Calculated properties

θ-Al<sub>2</sub>O<sub>3</sub>, vacancy-vacancy pair (VO–VO), charge -1, spin 1/2, on the O site with 3 Al at a mean 1.83 Å and the O site with 3 Al at a mean 1.79 Å, about C1 symmetry, nucleus: O with 3 Al at 1.79 to 1.87 Å, 4.2 Å from the atom with the most spin; HSE06 hybrid DFT; isotropic ¹⁷O HFCC -38.5 MHz; axial component of the ¹⁷O hyperfine tensor, (A∥ − A<sub>iso</sub>)/2 -2.90 MHz; quadrupolar coupling constant χ of oxygen-17 2.53 MHz; asymmetry parameter of the electric-field-gradient (EFG) tensor 0.04; Voronoi spin population of the atom 0.023 electrons; s-orbital spin population in the atom's PAW sphere 0.004 electrons
monoclinic HfO<sub>2</sub> (P2<sub>1</sub>/c, monoclinic), aluminum-copper pair (Al<sub>Hf</sub>–Cu<sub>i</sub>), charge +1, spin 1/2, about C1 symmetry, nucleus: O with 1 Cu at 1.90 Å, 1 Al at 2.13 Å and 2 Hf at 2.18 to 2.25 Å, 1.9 Å from the atom with the most spin; PBEsol on HSE06 geometries; isotropic ¹⁷O HFCC -25.4 MHz; axial component of the ¹⁷O hyperfine tensor, (A∥ − A<sub>iso</sub>)/2 -20.7 MHz; quadrupolar coupling constant χ of oxygen-17 -3.54 MHz; Voronoi spin population of the atom 0.126 electrons